Calculations on the removal of one surface atom as Cu(g) on initially bare Cu(111), after adsorbing 9.1 Cl per nm² (0.66 nm² cell) with RPBE//r²SCAN+rVV10 (remark: not checked against measurements; an upper bound) yield a removal energy of the most easily removed site found, with surface species providing any ligands of 3.03 eV.

With B2GP-PLYP-D3(BJ)//ωB97X-D3(BJ), we obtain for ion-pair production in the gas phase (e + Fe(CO)3(N2) → CO⁺ + Fe(CO)2(N2)⁻ + e) (remark: not checked against measurements; the double hybrid and the other functionals disagree; spin-contaminated; an electronic state is unsure) a thermochemical threshold at 0 K of 15.20 eV.

Calculations on an O atom (bonded to 2 In and 1 Zn at 1.89 to 2.14 Å) in amorphous In-Zn oxide (In:Zn = 1:1) (defect-free, quenched sample 2) with DFT-r2SCAN (remark: such values missed their lab check; a learned potential made the glass) yield a ¹⁷O QCC (C_Q) of 6.35 MHz and a quadrupolar asymmetry of 0.34.

With HSE06 ΔSCF on r²SCAN+rVV10 geometries, we obtain for a surface Mg atom (bonded to 5 O, and to Cl of the adsorbate; 0.1 Å above the adsorbate-free surface's top heavy atom; one of 4 alike) beside intact adsorbed ZrCl4 on pristine MgO (100) facet (adsorption density 0.71 nm⁻²) (remark: its lab check passed, but had no case like this; a bond of the surface opens) a Mg 2p3/2 chemical shift referenced to the substrate's own Mg 2p3/2 line of 0.94 eV.

Calculations on one H atom captured in an O vacancy in a-InGaZnO_x (In:Ga:Zn = 3:1:1) (site-averaged, E_F at the CBM, relative to ½O2 and ½H2) with HSE06 (relaxed in HSE06) (remark: a learned potential made the glass; not checked against measurements; some of its traps are shallow in r2SCAN, and may ionise in a larger cell) yield a formation energy of the defect in the -1 charge state of 4.70 eV.

With rev-vdW-DF2, we obtain for cyclo[CCCH2CH2CCCH2CH2]* + O* → cyclo[CCCH2CH2CCCH2CH]* + OH* on Ir(211) a length of the breaking C-H bond in the transition state of 1.59 Å, a H-O bond length in the transition state (forming bond) of 1.12 Å, an imaginary frequency of the transition state (magnitude, rigid slab) of 1009 cm-1, a net Bader charge of the adsorbate at the transition state of -1.17 e and a ΔE_ZPE‡ for the forward reaction of -0.20 eV.

With transition-state theory on HSE06-D3(BJ)//r²SCAN+rVV10, we obtain for the etch step (*O)Si(CH3)3 + H2O(g) → *OH + Si(CH3)3(OH)(g) (H2O breaking the last Si-O back bond) on TMS-capped α-cristobalite SiO2(101) (2.4 OTMS/nm², 2.4 OH/nm²) (1.63 nm^2 surface supercell) (remark: r2SCAN+rVV10 missed its lab check on barriers; a higher saddle may lie on the way) a log10 of the pseudo-first-order rate constant in s⁻¹ per free site, from the gas at 1 Torr and 250 °C of -9.9, a log10 of the pseudo-first-order rate constant in s⁻¹ per free site, from the gas at 1 Torr and 600 °C of -5.3, a log10 of the rate constant (s⁻¹) from the adsorbed state at 25 °C of -19.0, a log10 of the rate constant (s⁻¹) from the adsorbed state at 250 °C of -5.7 and a log10 of the rate constant (s⁻¹) from the adsorbed state at 600 °C of 1.3.

Calculations on the gas-phase ion-pair formation e⁻ + InMe(nPr) → In(nPr)⁺ + CH3⁻ + e⁻ with CCSD(T)//ωB97X-D3(BJ) (remark: not checked against measurements) yield a thermochemical threshold at 0 K of 7.99 eV.

Calculations on gaseous Sn(NMe2)2⁻ (doublet, anion of: bis(dimethylamido)tin) with ωB97X-D3(BJ) yield a ZPVE of 4.379 eV.

With DFT-PBEsol, we obtain for Ta,N-codoped monoclinic Hf0.5Zr0.5O2 (P21/c) with Ta on 6.25% of cation sites and N on 3.12% of anion sites (σ = 0, single SQS configuration, Hf15Zr15Ta2O62N2) an ε_r^S (static, mean) of 19.9, a lowest eigenvalue of the clamped static dielectric tensor of 16.3, a middle eigenvalue of the static dielectric tensor at fixed strain of 20.8 and a largest principal static ε_r at constant strain of 22.5.

Calculations on the gas-phase reaction HfCl3(NEtMe) → HfHCl3 + MeN=CHMe with transition-state theory on ωB97M-V//PBE0-D3(BJ) (remark: not checked against measurements; the saddle lies below the separated products) yield a log10 k_uni (s⁻¹) in the high-pressure limit at 200 °C of -6.3, a log10 k_uni (s⁻¹) in the high-pressure limit at 300 °C of -2.9 and a log10 k_uni (s⁻¹) in the high-pressure limit at 400 °C of -0.5.

Calculations on a single gas-phase pair of neutral Zr and Os atoms (head-on approach along the lowest potential curve found, at the stated c.m. energy) with scalar-relativistic CCSD(T) (remark: not checked against measurements) yield a distance of closest approach at 300 eV of 0.942 Å.